Computed values

Calculations on a free-standing (110) thin film of cubic zinc blende ZnO (space group F-43m), 10 cation layers thick (Miller indices referred to a 4.5 × 4.5 × 4.5 Å cell, 2×2 surface cell, 6 H₂O adsorbed per 58 Å² cell on each surface) with LDA on r2SCAN+rVV10 geometries (remark: not checked against measurements) yield an excess energy over bulk wurtzite (space group P63mc) and isolated H₂O at 0 K of -186.6 meV per cation and a ΔE of the parent bulk phase versus wurtzite (P63mc) of 13.2 meV per cation.